Sn₃TeSe₈ (R-3m, rhombohedral), selenium vacancy defect, site 18h at 0.16 0.84 0.08 / HSE (remark: further charges may be stable) / (+2/+1) defect level above the top of the valence band 0.26 eV / (+2/+1) defect level below the bottom of the conduction band 0.05 eV / (+1/0) defect level above the top of the valence band 0.29 eV / (+1/0) defect level below the bottom of the conduction band 0.01 eV
SrMg₂S₃ (P-3m1, trigonal), nickel replacing magnesium / HSE / (+1/0) defect level above the top of the valence band 0.15 eV / (+1/0) defect level below the bottom of the conduction band 3.38 eV / (0/-1) defect level above the top of the valence band 2.36 eV / (0/-1) defect level below the bottom of the conduction band 1.17 eV
MnB4 (Immm), (011) surface, ending in B over B / r²SCAN / work function Φ 5.24 eV
polar orthorhombic HfO₂ (Pca2₁, orthorhombic), hafnium vacancy defect next to silicon replacing hafnium / r²SCAN (remark: Si_Hf–v_Hf(-4) may not be converged) / metastable (-3/-4) defect level above the top of the valence band 0.90 eV
Cr2VS4 (C2/m), (20-1) surface, ending in S over Cr / r²SCAN / surface energy σ 0.52 J m-2
V₀.₇₅Mo₀.₂₅P₄ (C2/c, monoclinic), random solid solution / r²SCAN / volume per atom 16.4 Å^3/atom
AlTa₃N₄(1 1 1) surface (Pm-3m, cubic), outermost layer 4 N, subsurface AlTa₃ / r²SCAN / work function Φ 4.05 eV
Sr₃Al₂P₄ (C2/c, monoclinic), aluminum vacancy defect, in the growth that favours it most / r2SCAN with HSE06 band edges (remark: further charges may be stable) / energy of defect formation with the Fermi level at the gap centre 2.26 eV
α-quartz SiO₂ (P3₂21, trigonal), boron interstitial migration, -1 charge state / r²SCAN (remark: The r2SCAN search in the smaller supercell gave a path whose top lies 0.4 eV above this path's highest saddle in that same cell) / migration barrier in all three dimensions 2.51 eV
Sr₃GaP₃(2 0 1) surface (Cmce, orthorhombic), outermost layer Sr, subsurface P, P, Sr and Ga, from the bulk band edges / HSE / electron affinity 2.77 eV
CdZn₄Te₄S (Imm2, orthorhombic), small hole polaron / r2SCAN+rVV10 (remark: no self-trapped carrier was found) / E_trap 0.00 eV
Zr₅Ge₃(0001) surface (P6₃/mcm, hexagonal), outermost layer Zr₃Ge₃, subsurface 2 Zr and, on the other side, outermost layer 2 Zr, subsurface Zr₃Ge₃ / r²SCAN / γ_avg 1.78 J m-2 / mean direction-averaged surface stress (tensile positive) 1.9 N/m